In4BiTe2 [I41/amd] by r²SCAN+rVV10 => magnetic moment 0.0 μB per atom
CuPbS3Y [#62] by r²SCAN+rVV10 => magnetic moment 0.0 μB per atom